We ran transition-state theory on r2SCAN+rVV10 on the reaction GeH3SiH3(g) + H* → GeH3* + SiH4(g) (exchange with a surface group; the molecule's Ge atom gives one of its own H atoms to the leaving group, and takes the surface's) at a surface Ge atom next to Si on (2×1) phase of H-capped Si(001) (in-plane supercell area of 2.36 nm²) (remark: not checked against measurements) and found that its log10(k/s⁻¹) from the adsorbed state at 800 °C is 6.6.
We ran transition-state theory on RPBE//r2SCAN+rVV10 on the reaction SiH2Cl* → SiH2* + Cl* (decomposition of an adsorbed fragment; the group's Cl moves to a surface Ge atom that is three or more bonds from its site, and its Si atom bonds to a surface Ge atom that is two bonds from its site) at the two atoms of one dimer (Ge-SiH2Cl and Ge-Cl) on otherwise clean Ge (001)-2×1 surface with −3.0% in-plane lattice strain (A = 2.41 nm² per surface cell) (remark: r2SCAN+rVV10 missed its lab check on barriers; a higher saddle may lie on the way; a state with two lone dangling bonds may have a lower, spin-polarized form; other bonds change too; the reference surface relaxed to a lower form) and found that its common logarithm of the reaction rate constant over the barrier (s⁻¹) at T = 300 °C is 1.0, its common logarithm of the reaction rate constant over the barrier (s⁻¹) at T = 400 °C is 2.6 and its common logarithm of the reaction rate constant over the barrier (s⁻¹) at T = 500 °C is 3.9.
When the reaction O-Cu(dmap)* + H2O → O-Cu(OH)* + Hdmap (co-reactant's ligand exchange; following O-H* + Cu(dmap)2 → O-Cu(dmap)* + Hdmap; the grafted Cu is bonded to one O and one OH of the surface; dmap = 1-dimethylamino-2-propoxo) on α-cristobalite SiO2(101) with 4.9 single silanols per nm² (1.63 nm² cell) is calculated with transition-state theory on RPBE//r2SCAN+rVV10 (remark: r2SCAN+rVV10 missed its lab check on barriers; the products lie above the transition state; the reference surface relaxed to a lower form), the log10(k/s⁻¹) from the adsorbed state at 300 °C is 5.5 and the log10(k/s⁻¹) from the adsorbed state at 400 °C is 6.6.
When the etch step (*N)2(*NH)Si(CF3) + HCl(g) → (*N)2(*NH)SiCl + CHF3(g) (HCl replacing CF3) on β-Si3N4(0001) with surface group densities of 6.0 nm⁻² for NH2 and 6.0 nm⁻² for NH (simulation cell of 1.50 nm²) is calculated with transition-state theory on r2SCAN+rVV10 (remark: this method missed its lab check on barriers; a higher saddle may lie on the way; a proton is already shared or passed in the adsorbed state), the log10(k/s⁻¹) for barrier crossing from the adsorbed state at 25 °C is -34.3, the log10(k/s⁻¹) for barrier crossing from the adsorbed state at 250 °C is -13.6 and the log10(k/s⁻¹) for barrier crossing from the adsorbed state at 600 °C is -2.4.
When the reaction GeCl3* + H* → GeCl2* + HCl(g) (elimination from an adsorbed fragment; the group's Cl leaves with the other site's H) at the two atoms of one dimer (Si-GeCl3 and Si-H) on Si(001) 2x1 (rest of the surface covered with H) (in-plane supercell area of 2.36 nm²) is calculated with transition-state theory on RPBE//r2SCAN+rVV10 (remark: not checked against measurements; the products lie above the transition state; the saddle may be that of another motion), the decadic logarithm of the unimolecular rate constant in s⁻¹ for barrier crossing at 400 °C is -3.0, the decadic logarithm of the unimolecular rate constant in s⁻¹ for barrier crossing at 600 °C is 0.9, the decadic logarithm of the unimolecular rate constant in s⁻¹ for barrier crossing at 800 °C is 3.4 and the decadic logarithm of the unimolecular rate constant in s⁻¹ for barrier crossing at 1000 °C is 5.1.
We ran transition-state theory on HSE06-D3(BJ)//r2SCAN+rVV10 on the ligand transfer O* + TiF4 → O-TiF3* + F*, which hands F to a top Al atom (originally bonded to 3 O) on bare amorphous Al2O3 (1.11 nm² cell) (remark: not checked against measurements; a higher saddle may lie on the way; one patch of a glass that a learned potential made) and found that its log10(k/s⁻¹) from the adsorbed state at 150 °C is 6.0, its log10(k/s⁻¹) from the adsorbed state at 250 °C is 7.2 and its log10(k/s⁻¹) from the adsorbed state at 350 °C is 8.1.
When the reaction O-H* + GaMe3 → O-GaMe2* + CH4 (first ligand exchange) on hydroxylated m-HfO2(-111) surface bearing 2.3 terminal and 2.3 bridging OH plus 2.3 H2O per nm² (A = 1.31 nm² per surface cell) is calculated with transition-state theory on r2SCAN+rVV10 (remark: this method missed its lab check on barriers; other bonds change too), the log10(k/s⁻¹) from the adsorbed state at 100 °C is 4.8, the log10(k/s⁻¹) from the adsorbed state at 200 °C is 6.6, the log10(k/s⁻¹) from the adsorbed state at 300 °C is 7.8 and the log10(k/s⁻¹) from the adsorbed state at 400 °C is 8.7.
When the reaction PH2C(CH3)3(g) → PHC(CH3)3* + H* (dissociative adsorption; PHC(CH3)3 goes to the Ga atom and H to the As atom) at the two atoms of one dimer (bare Ga and bare As) on clean GaAs(001)-c(4×4)α (the dimer is the middle one of its block, 1.28 nm² cell) is calculated with transition-state theory on rev-vdW-DF2//r2SCAN+rVV10 (remark: r2SCAN+rVV10 missed its lab check on barriers), the log10(k/s⁻¹) from the adsorbed state at 400 °C is 3.0, the log10(k/s⁻¹) from the adsorbed state at 550 °C is 4.8 and the log10(k/s⁻¹) from the adsorbed state at 700 °C is 6.1.